First-principles data

Crystal  System  Functional  Remark  Stable charge with the Fermi level at the VBM of 4H-SiC [e]  Stable charge with the Fermi level at the CBM of 4H-SiC [e]
V_O near the SiO₂/4H-SiC interface, polar (0001) and (000-1) faces  depth 2.5 Å in a-SiO₂ from interface 2 with the C face (000-1) of 4H-SiC, site with 2 Si neighbours  HSE06  one site in one model; shallow levels aren't counted  2  0.00
near-interface oxygen vacancy at Al₂O₃/4H-SiC(0001)  depth 5.3 Å in a-Al₂O₃ from interface 2 with the C face (000-1) of 4H-SiC, site with 3 Al neighbours  r²SCAN  one site in one model; shallow levels aren't counted; a lower structure may be missing  2  0.00